Calculated properties

Task: estimate the DFT (PBEsol) result for the (010) surface of Y3GaSe2 (space group Immm) (11.5 Å film).
Answer: surface energy per unit area 0.75 J m-2

Q: What does DFT (r2SCAN) give for the (1 0 0) facet of Hg₃ZnTe₄ (space group I4̄2m) (slab thickness = 6.4 Å)?
A: The mean NN distance is 2.633 Å, the slab thickness d between the centres of the outermost atoms is 7.333 Å and the separation of the closest pair of atoms is 2.599 Å.